## the gas-phase protolysis ZrCl2F2 + HF → ZrClF3 + HCl
ωB97M-V//ωB97X-D3(BJ) results
κ_Eck at 100 °C for the highest-lying TS: 1
κ_Eck at 200 °C for the highest-lying TS: 1
κ_Eck at 300 °C for the highest-lying TS: 1
κ_Eck at 400 °C for the highest-lying TS: 1

## amorphous In-Ga-Zn oxide (In:Ga:Zn = 1:1:2), O atom (neighbours Zn at 1.89 Å (which has 4 O), Zn at 1.96 Å (4 O), In at 2.14 Å (5 O); 2.31 Å from the defect) at an O vacancy (charge +2; the missing O was bonded to 2 In and 2 Zn; nearest metals Zn at 2.3 Å, In at 2.3 Å, In at 2.3 Å, Zn at 2.8 Å and Zn at 3.2 Å)
DFT-r2SCAN results
remark: such values missed their lab check; a learned potential made the glass
electric quadrupole coupling constant C_Q of the O-17 nucleus: 3.38 MHz
quadrupolar asymmetry parameter η_Q: 0.28

## surface reaction TaI(a) → Ta(a) + I(a) over Si-terminated TaSi₂(101̄2) precovered by Si at 15.7 per nm², 1.53 nm² cell
RPBE//rev-vdW-DF2 results
remark: the surface itself rearranges; the layer rearranges into a lower form than its reference; an adsorbed state may be short-lived; counts from the reactant's rearranged layer; the top may be too high, as its layer is in a higher form than the reactant's; the layer is metastable
reverse barrier height, E_b,rev, from products at infinite separation on the surface: 0.04 eV

## tetragonal lead titanate, Ir_{Ti} defect
r2SCAN with HSE06 band edges results
zero-phonon line energy E_ZPL for capture of an electron by the defect with charge 0: 1.70 eV
E_rel (e⁻ capture at q = 0): 0.66 eV
mean phonon energy ħω for electron capture at q = 0: 67 meV
lower-bound Huang-Rhys factor for capture of an electron by the defect with charge 0: 9.8
classical CC-diagram barrier to nonradiative electron trapping by a defect of charge 0: 0.41 eV
300 K emission peak width (FWHM) for capture of a CBM electron by the 0 charge state: 0.53 eV

## 2H-WSe2 (P63/mmc), P on Se's site next to a vacancy of W, 2H polytype, at the measured lattice, charge -1, Cs symmetry, local vibrational mode: the highest of 2
DFT-r2SCAN results
remark: the ground state's spin is unsure
mode frequency (harmonic): 401 cm⁻¹

## tetragonal (P42/nmc) Hf₀.₂₅Zr₀.₇₅O₂:Ca with Ca at a cation-site fraction of 6.25% and compensating V_O at an O-site fraction of 3.12%, stress-free, one quasi-random Zr23Hf7Ca2O62 cell
DFT-HSE06 results
remark: not checked against measurements; the tetragonal cell is distorted, and is tetragonal only on average
min(a_pc, b_pc, c_pc): 5.109 Å
intermediate edge length of the pseudocubic cell: 5.113 Å
longest pseudocubic lattice constant: 5.164 Å

## amorphous HfO2 on amorphous SiO2, O vacancy with added 2 F (charge 0; 0.8 Å into the amorphous HfO2 from the interface; nearest its centre are F at 0.9 Å, F at 1.3 Å and Hf at 1.8 Å) in a stack
PBEsol on HSE06 geometries results
remark: atoms' shifts narrowly missed their lab check; one small model of the interface; includes a wider rearrangement of the stack
change in initial-state Hf 4f binding energy caused by the defect at one atom 2.9 Å from its centre: -0.53 eV
change in initial-state O 1s binding energy caused by the defect at one atom 3.0 Å from its centre: 0.21 eV
change in initial-state O 1s binding energy caused by the defect at one atom 3.3 Å from its centre: -0.32 eV
change in initial-state O 1s binding energy caused by the defect at one atom 3.4 Å from its centre: -0.11 eV
change in initial-state O 1s binding energy caused by the defect at one atom 3.5 Å from its centre: -0.03 eV
defect-induced O 1s core-level binding energy shift (initial-state approximation, single atom at 3.6 Å from the defect centre, 3rd highest in value of 3 groups there): -0.47 eV

## ZrB2 (P6/mmm), interstitial Nb
PBEsol on r2SCAN geometries results
remark: not checked against measurements; may not be converged with the cell's size; it pushes an atom of B off its site
dissolution energy of Nb, referenced to bulk Nb: 13.36 eV

## Ge-centred dangling bond with Si₂Ge back-bonds near the SiO₂/Si₀.₅Ge₀.₅(001) interface with Si₀.₅Ge₀.₅ at its own relaxed lattice constant, 0.5 Å into the Si0.5Ge0.5 from interface 2, total charge 0, reaction: Ge• + H2O → Ge-OH + H
r2SCAN + transition-state theory with a kT/h prefactor results
remark: one path at one site in one model; the released atom ends up bonded, not free; not checked against measurements
log₁₀ of the forward reaction rate (s⁻¹) including zero-point energy at 125 °C: 0.6
log₁₀ of the forward reaction rate (s⁻¹) including zero-point energy at 400 °C: 5.8
log10(k_reverse [s⁻¹]) at 125 °C, incl. ZPE: 3.1
log10(k_reverse [s⁻¹]) at 400 °C, incl. ZPE: 7.4

## bixbyite indium oxide, Bi_{In} defect, C2-symmetric In site, charge +2, no free-carrier scattering, 1e20 defects/cm³
PBEsol (partly with r2SCAN force constants) + T-matrix and Boltzmann transport results
remark: the same calculation in r2SCAN missed its lab check on dopants that give free carriers; the defect's scattering is probably a little low
average phonon-defect scattering rate at 0.5 THz due to force-constant changes only: 0.010 ns⁻¹
average phonon-defect scattering rate at 1 THz due to force-constant changes only: 0.16 ns⁻¹
average phonon-defect scattering rate at 1.5 THz due to force-constant changes only: 0.86 ns⁻¹
average phonon-defect scattering rate at 2 THz due to force-constant changes only: 3.1 ns⁻¹
average phonon-defect scattering rate at 3 THz due to force-constant changes only: 23 ns⁻¹
average phonon-defect scattering rate at 4 THz due to force-constant changes only: 31 ns⁻¹

## O vacancy with added NH near the a-HfO₂/a-In₂O₃ interface, 0.0 Å into the amorphous HfO2 from interface 1
DFT-HSE06 results
remark: one site in one model; a lower state of another sort isn't counted; a lower structure may be missing; the passivant doesn't stay bonded at the defect; the defect moves or rebonds away from this site; its depth differs with its charge; not checked against measurements
passivation energy E_pass with N₂ and H₂ molecules as atom reservoirs, negative for exothermic, at mid-gap E_F of amorphous In₂O₃: -0.98 eV
passivation energy by reaction with NH₃ and release of H₂, negative if exothermic, Fermi level at midgap of amorphous In₂O₃: 0.13 eV

## strontium and titanium co-doped AlN, rocksalt phase, at 4.17% and 4.17% of the cation sites, respectively, stress-free, one quasi-random Al44Sr2Ti2N48 cell
r2SCAN+rVV10 results
remark: not checked against measurements
cell length a: 4.110 Å

## m-phase HfO₂ (P21/c) containing strontium at 6.25% and molybdenum at 6.25% of all cations, stress-free, one quasi-random Hf28Sr2Mo2O64 cell
DFT-HSE06 results
remark: not checked against measurements
min(a_pc, b_pc, c_pc): 5.157 Å
intermediate edge length of the pseudocubic cell: 5.162 Å
longest pseudocubic lattice constant: 5.396 Å

## atomic N on the Rh(100) surface, the most weakly bound atom of an adsorbed layer of 5.2 N atoms/nm² (3 per cell), with the others left on the surface, most stable site
rev-vdW-DF2 results
z(N) − z(top atoms of clean surface): 0.82 Å
distance between N and the closest Rh atom: 2.01 Å
shortest distance from this nitrogen atom to another nitrogen atom of the layer: 3.81 Å
QTAIM charge of N: -0.76 e

## fluorinated w-ZnO(101̄0) (11.9 F/nm²), ligand transfer F* + Htfac → tfac* + HF (tfac = trifluoroacetylacetonate), which hands tfac to a top Zn atom (originally bonded to 4 F and 1 O), 1.34 nm² cell
RPBE//r2SCAN+rVV10 results
remark: r2SCAN+rVV10 missed its lab check on barriers; a higher saddle may lie on the way; the barrier may be largely the molecule's release from another site; the surface is metastable, as it has a lower form
forward activation barrier starting from the adsorbed reactant: 0.50 eV
transition-state energy vs. reactants at infinite separation: 1.17 eV
transition-state energy relative to the adsorbed products: 0.31 eV
effective activation energy E_a,eff (largest uphill climb from any state to a later one, desorption included): 1.17 eV

## an antiparallel bilayer of GaSe-type InTe in AbbA CbbC stacking, sites lettered from the bottom, anions in capitals
rev-vdW-DF2 with spin-orbit coupling results
remark: not checked against measurements
valence-band maximum (VBM) aligned to the vacuum above the slab (at a fraction 0.14 of the Γ→M line): -5.106 eV
share of the VBM partial charge density in layer 1 from the bottom: 50 %
share of the VBM partial charge density in layer 2 from the bottom: 50 %
conduction band minimum at Γ relative to the top vacuum level: -4.313 eV
proportion of the conduction-band-edge state localised in layer 1 from the bottom: 50 %
proportion of the conduction-band-edge state localised in layer 2 from the bottom: 50 %

## low-density amorphous InGaZnO₄ (5.24 g/cm³), Ga atom (bonded to 4 O; 3.40 Å from the defect) at an O vacancy with one H 2.5 Å away (charge -1; as H on metal; the missing O was bonded to 2 In and 2 Zn; the metals nearest to the vacant site are In at 1.7 Å, Zn at 1.8 Å, In at 2.1 Å, Zn at 2.3 Å and Ga at 3.4 Å)
LAK on r2SCAN geometries results
remark: such values missed their lab check; a learned potential made the glass; it may ionize in a larger cell; metals trap two of the electrons, and in HSE06 such forms are almost never as stable as charge +1
⁷¹Ga quadrupole coupling constant (C_Q): 24.2 MHz

## surface reaction SiHF_ads → SiH_ads + F_ads on NiSi(010) terminated by both Ni and Si atoms (axis convention b < a < c)
rev-vdW-DF2 results
remark: this method missed its lab check; the barrier may be far too high, as the top wasn't joined to the reactant; no saddle, as the path falls straight to the products
ΔE_max of the proposed path vs. adsorbed reactant: 0.42 eV

## added argon atom in amorphous WSi₂, in one cell, at the most stable site, with nearby atoms Si 2.71, Si 2.84, Si 2.91, Si 2.97, Si 3.05, Si 3.07, Si 3.14, Si 3.21, Si 3.21, Si 3.25, Si 3.31, W 3.38, W 3.44, W 3.45, W 3.49, W 3.60, W 3.70, W 3.94 Å away
DFT-r2SCAN results
remark: a most stable site has a host atom moved to another place, and a lower one may have been missed; a learned potential made the glass
vibration frequency of the softest of the three argon modes in a static host: 203 cm⁻¹
median of the three argon vibration frequencies in the frozen-host approximation: 231 cm⁻¹
ν_max of the three Ar modes (host fixed): 261 cm⁻¹

## reaction Ir(cod)(Cp)* → Ir(Cp)* + cod* on Ir(211) precovered with 7.7 NH per nm², 1.82 nm² cell, cod: 1,5-cyclooctadiene
harmonic transition-state theory on rev-vdW-DF2 results
remark: this method missed its lab check on clean surfaces' barriers; an adsorbate's ring lies on the surface, and has nearly left its metal; DFT didn't follow the whole path; may be too fast, as any rise to the separated fragments isn't counted
log10(k_f/s⁻¹) at 200 °C: -10.2
log10(k_f/s⁻¹) at 300 °C: -5.7
log10(k_f/s⁻¹) at 400 °C: -2.5

## α-phase Al₂O₃(0001) surface after hydroxylation, with an areal density of bridging OH of 15.3 nm⁻², reaction O-H* + SbCl3 → O-SbCl2* + HCl (first ligand exchange), 1.37 nm² cell
r2SCAN+rVV10 results
remark: not checked against measurements
ΔE_ads before reaction (negative if bound): -0.96 eV
ΔE_rxn from the separated reactants to the separated products: -0.18 eV
reaction energy at the most stable site found, from separated reactants to separated products: -0.45 eV
reaction energy from separated reactants to adsorbed products, before desorption: -0.61 eV
desorption energy of the gas-phase product: 0.42 eV

## amorphous multicomponent oxide with In, Ga and Zn cations in a mole ratio of 3:2:1, Ga atom (with a share of the trapped electrons; neighbours O at 1.85, 1.88 and 1.98 Å; nearest metal In at 2.88 Å; 1.82 Å from the defect) at an O vacancy (charge 0; the missing O was bonded to 1 In and 2 Ga; nearest metals In at 1.7 Å, Ga at 1.8 Å, Ga at 2.6 Å, Ga at 3.1 Å and In at 3.8 Å)
DFT-r2SCAN results
remark: a learned potential made the glass
gain ΔN_s in sphere-integrated s-state occupation, referenced to the same atom in the defect-free system: 0.10

## amorphous In-Ga-O with In:Ga = 1:2, O atom (neighbours Ga at 1.83 Å (which has 4 O), In at 2.04 Å (5 O), In at 2.12 Å (5 O); 2.56 Å from the defect) at interstitial H (charge -1; as H on metal; nearest metals Ga at 1.7 Å, In at 1.9 Å, Ga at 3.1 Å, Ga at 3.2 Å and In at 3.2 Å)
HSE06 ΔSCF on r2SCAN geometries results
remark: not checked against measurements; a learned potential made the glass; usually not the lowest form at this charge; includes a lasting rearrangement of the glass; without the cell's charged background, about 0.2 eV higher per unit of positive charge
O 1s BE shift vs. mean O BE of the defect-free film: 0.01 eV

## a 3-atom Sn cluster on bare WC(0001), ending in W, lowest form found, unreacted with the surface
RPBE results
remark: the same calculation in r2SCAN+rVV10 missed its lab check
cluster binding energy per atom vs. separated adatoms on the surface (positive = bound): 0.40 eV
adatom detachment energy (one atom, final state an isolated adatom): 0.61 eV
E_b/n relative to isolated gas-phase atoms (positive = bound): 3.81 eV

## amorphous SiO₂ with 1.4 × 10¹⁴ free OH groups/cm², etch step (*O)SiF3 + HF(g) → *OH + SiF4(g) (HF breaking the last Si-O back bond, with a neighbouring group of the surface as the proton's relay; once the site has reacted with 2 HF), at the Si that starts bonded to F at 1.56, F at 1.57, F at 1.58 and O at 1.59 Å, whose 1.59 Å bond breaks, 1.45 nm² cell
rev-vdW-DF2//r2SCAN+rVV10 results
remark: r2SCAN+rVV10 missed its lab check on barriers; a higher saddle may lie on the way; one patch of a glass that a learned potential made; one site of one small amorphous model; the saddle covers only a later part of the step; the saddle covers only part of the step; the surface is metastable, as it has a lower form
backward activation energy E_a,b (adsorbed products as reference): 1.68 eV

## monoclinic (P21/c) Hf0.5Zr0.5O2 with Sc on 6.25% of the cation sites and Cl on 3.12% of the anion sites, stress-free, one quasi-random Hf15Zr15Sc2O62Cl2 cell
r2SCAN+rVV10 results
remark: not checked against measurements
min(a_pc, b_pc, c_pc): 5.121 Å
intermediate edge length of the pseudocubic cell: 5.243 Å
longest pseudocubic lattice constant: 5.251 Å

## A-lanthanum oxide, Al_{La}-N_{O} complex, in its lowest form at each charge
DD-r2SCAN results
remark: the supercell may bias an open shell's anisotropy; not checked against measurements
dE_f/dε_∥ ((001) biaxial strain, tension positive, charge state +2, E_F = E_VBM): 150 meV/%
lowest slope of formation energy vs. tensile strain among defect orientations, uniaxial stress along [100], charge +2, Fermi level at the valence band maximum: -51 meV/%
strain coefficient of the formation energy (tension positive) for uniaxial loading along [100] with free lateral relaxation, most positive over orientations, charge +2, Fermi level at E_V: 88 meV/%

## Pb-substituted GaN (P63mc, Ga-site dopant fraction 1.39%, dopant density 6.1×10²⁰ cm⁻³), periodic array of neutral dopants, at the undoped r2SCAN lattice, no spin-orbit coupling
TASK on r2SCAN geometries results
remark: not checked against measurements; the conduction band edge is ill-defined
minority-spin energy shift of the lowest split CBM component (doped minus undoped): -0.378 eV
minority-spin spectral weight of the lowest CBM sublevel: 58 %
shift of the second-lowest minority-spin CBM-derived level upon doping: 0.391 eV
minority-spin spectral weight carried by the second-lowest level arising from the splitting of the conduction band minimum (CBM): 41 %

## amorphous SiOCN with 11% H (modelled as Si40O40N18C10H14), reaction Si-N + H2S → Si-SH + H-N of one molecule with one Si-N bond, at one 1.81 Å bond picked as typical, with the attacked Si bonded to 2 O and 2 N, and the leaving N to 3 Si at angles of 106° and 127° to the bond
PBE0-D3(BJ) on r2SCAN+rVV10 geometries results
remark: barely checked against measurements; the glass is a bond-switching model; probably about 0.2 eV too low, to judge by coupled cluster on molecules
energy of the activated complex relative to the free gas and the bare glass: 2.00 eV
E_a (from the molecule's lowest state next to the bond): 2.45 eV

## the gas-phase abstraction Ru(cod)(CO)3 + NH2 → Ru(cyclo[CH2CH2CHCHCH2CHCHCH])(CO)3 + NH3, cod: 1,5-cyclooctadiene
r2SCAN-D4//ωB97X-D3(BJ) results
remark: the same calculation in ωB97M-V missed its lab check on activation energies
enthalpy of activation at 298 K (doublet pathway, from separated reactants): -14.9 kJ/mol

## zinc-blende boron arsenide, Be_{B}-Si_{B} complex, charge 0, atom: As with 2 B at 2.04 Å, 1 Be at 2.13 Å and 1 Si at 2.26 Å, 2.1 Å from the defect
HSE06 ΔSCF on r2SCAN geometries results
remark: such values missed their lab check; one k-point can split like atoms by about 0.3 eV
As 3d core-electron binding energy shift (ΔCEBE) relative to the pristine lattice: -0.36 eV

## bare (100)-oriented germanium surface with asymmetric dimers in a primitive (2×2) pattern, adsorbed product of the step InMe2* → InMe* + Me* (earlier: InMe3 dissociates at its bond to Me), coverage 0.78 per nm²
r2SCAN on r2SCAN+rVV10 geometries results
remark: the product may have lower forms
ΔE_vac relative to the adsorbate-free surface: -0.57 eV